Computed values

Formula & Space group & System & Functional & Remark & Result \\
\hline
ordered CaPd$_2$P$_{0.5}$As$_{1.5}$ & P-4m2 & neutral Ca self-interstitial, 40 atoms per supercell & r²SCAN+SOC & - & N(E) within ~0.4 eV of E$_F$ 0.358 states/eV per atom \\
Ba$_3$LaTa$_2$O$_9$ & P-3m1 & Ta-site Sb, 1 out of 6 & r2SCAN & doubtful: the average over energy may be far from the value at the Fermi level itself, and can even change the other way & N(E) within ~0.4 eV of E$_F$ 0.153 states/eV per atom \\
ZnGa5O8 & I-4m2 & neutral O vacancy (next to 4 Ga), 28-atom cell & PBEsol & doubtful: it relaxed to a cell whose proportions differ from the given one's by over 8% & N(E) within ~0.4 eV of E$_F$ 0.064 states/eV per atom \\
Pd$_2$NiAu & P4/mmm & Au-site Ag, 12.5% Ag substitution & r2SCAN & - & N(E) within ~0.4 eV of E$_F$ 0.733 states/eV per atom; spin polarization near E$_F$ -59.89 %; net spin magnetisation per cell 12.09 μ_B; largest on-site spin moment 1.120 μ_B \\
Ni$_5$Sn$_7$ & I4mm & Sn-site In (site 3 of 3), 1 out of 21 & LDA & - & N(E) within ~0.4 eV of E$_F$ 0.437 states/eV per atom \\
A15 Mo$_3$Ge & - & Ge-site Zn, 1 out of 8 & r²SCAN-L & - & N(E) within ~0.4 eV of E$_F$ 0.503 states/eV per atom \\
Ca$_2$AuCuP$_2$ & P-6m2 & - & HISS & doubtful: the average over energy may be far from the value at the Fermi level itself, and can even change the other way & N(E) within ~0.4 eV of E$_F$ 0.092 states/eV per atom \\
MoAl$_5$ & R-3c & Al-site Ni (next to 9 Al and 3 Mo), 1 out of 40 & OFR2 & - & N(E) within ~0.4 eV of E$_F$ 0.244 states/eV per atom \\
Cs$_2$KTiF$_6$ & Fm-3m & neutral Cu interstitial, 30 atoms per supercell & SOGGA11 & - & N(E) within ~0.4 eV of E$_F$ 0.358 states/eV per atom; spin polarization near E$_F$ 80.99 %; net spin magnetisation per cell 2.001 μ_B; largest on-site spin moment 0.751 μ_B \\
titanium gold nitride Ti₄AuN₃ & P6₃/mmc & point defect B(N) (site 2 of 2), 5.56% B doping & r²SCAN+SOC & - & N(E) within ~0.4 eV of E$_F$ 0.435 states/eV per atom \\
NpFe4Al8 & I4/mmm & Si substituting for Al (14-fold site), 12.5% Si & HSE06 & - & N(E) within ~0.4 eV of E$_F$ 0.326 states/eV per atom; spin polarization near E$_F$ -18.14 %; net spin magnetisation per cell 12.8 μ_B; largest on-site spin moment 3.459 μ_B \\
La$_2$Pd$_2$In & P4/mbm & Pd-site Pt, 1 out of 12 & HSE06 & - & N(E) within ~0.4 eV of E$_F$ 0.521 states/eV per atom \\
Ti2AlN & P63/mmc & - & r²SCAN+rVV10 & - & N(E) within ~0.4 eV of E$_F$ 0.423 states/eV per atom \\
NbS & P3m1 & Ag substituting for Nb, 1 in 18 & r2SCAN & - & N(E) within ~0.4 eV of E$_F$ 0.544 states/eV per atom \\
SrIrCoSi$_2$ & I-4m2 & Co-site Mn, 1 out of 5 & r2SCAN & - & N(E) within ~0.4 eV of E$_F$ 0.376 states/eV per atom; spin polarization near E$_F$ -10.87 %; net spin magnetisation per cell 2.057 μ_B; largest on-site spin moment 3.155 μ_B \\
Ta$_3$MoS$_6$Se$_2$ & Imm2 & - & LDA & - & N(E) within ~0.4 eV of E$_F$ 0.552 states/eV per atom \\
ordered PuAs$_{0.5}$P$_{0.5}$ & P4/mmm & - & r2SCAN & - & N(E) within ~0.4 eV of E$_F$ 1.451 states/eV per atom; spin polarization near E$_F$ 97.82 %; highest zone-center phonon frequency of the computed cell 219.7 1/cm; largest on-site spin moment 4.755 μ_B; E$_{mix}$ (ref. PuAs and PuP, both Fm-3m) 7.901 meV/atom \\
Co$_3$Si & Pm-3m & neutral Co vacancy, 32 atoms per supercell & TM & - & N(E) within ~0.4 eV of E$_F$ 1.267 states/eV per atom; spin polarization near E$_F$ -63.55 %; net spin magnetisation per cell 24.38 μ_B; largest on-site spin moment 1.327 μ_B \\
rock salt InSe & - & In-site Gd, 1 out of 16 & PBEsol+U & - & N(E) within ~0.4 eV of E$_F$ 0.426 states/eV per atom; spin polarization near E$_F$ 0.73 %; net spin magnetisation per cell 7.191 μ_B; largest on-site spin moment 6.898 μ_B \\
Pd$_3$Au$_7$ & C2/m & neutral Pd vacancy (next to 12 Au), 30 atoms per supercell & r²SCAN+SOC & - & N(E) within ~0.4 eV of E$_F$ 0.366 states/eV per atom \\
Hf$_2$WGa$_2$ & P4/mbm & - & r²SCAN+rVV10 & - & N(E) within ~0.4 eV of E$_F$ 0.516 states/eV per atom \\
Y$_6$AlTe$_2$ & P-62m & neutral Te on the Y site (11-fold site), 27 atoms per supercell & r²SCAN+SOC & - & N(E) within ~0.4 eV of E$_F$ 0.935 states/eV per atom \\
K$_2$TaSnO$_6$ & Fm-3m & Sn-site Ge, 1 out of 4 & OFR2 & - & N(E) within ~0.4 eV of E$_F$ 0.477 states/eV per atom \\
Mg$_3$La$_4$Ag & P4/mmm & neutral La vacancy (14-fold site), 32 atoms per supercell & HISS & - & N(E) within ~0.4 eV of E$_F$ 0.798 states/eV per atom \\
WPd$_2$ & I4/mmm & - & mBEEF & - & N(E) within ~0.4 eV of E$_F$ 0.706 states/eV per atom \\
Mg$_9$In$_4$ & I4/m & Mg-site Ca (site 3 of 3), 1 out of 27 & mBEEF & - & N(E) within ~0.4 eV of E$_F$ 0.388 states/eV per atom \\
TiPt$_6$Ga & P4/mmm & neutral Pt vacancy (next to 8 Pt and 4 Ti), 32 atoms per supercell & r2SCAN & - & N(E) within ~0.4 eV of E$_F$ 0.459 states/eV per atom \\
ordered NbW$_{0.5}$Mo$_{0.5}$Se$_4$ & P-6m2 & - & r²SCAN+D3(BJ)-ATM & - & N(E) within ~0.4 eV of E$_F$ 0.393 states/eV per atom \\
CrFe2Pt9 & P4/mmm & neutral Cr-on-Pt antisite (site 2 of 4), 48-atom cell & r2SCAN & not the ground state & N(E) within ~0.4 eV of E$_F$ 0.841 states/eV per atom; spin polarization near E$_F$ 11.19 %; net spin magnetisation per cell 54.13 μ_B; largest on-site spin moment 3.609 μ_B \\
Hf$_2$ZrAl & P4/mmm & neutral Hf on the Zr site, 32 atoms per supercell & LDA & - & N(E) within ~0.4 eV of E$_F$ 0.814 states/eV per atom \\
Mo$_3$Zn & Pm-3n & neutral Mo vacancy, 32 atoms per supercell & HSE06 & - & N(E) within ~0.4 eV of E$_F$ 0.505 states/eV per atom \\
NiAl$_5$ & I4/mcm & neutral Ni vacancy, 48 atoms per supercell & LDA & - & N(E) within ~0.4 eV of E$_F$ 0.309 states/eV per atom \\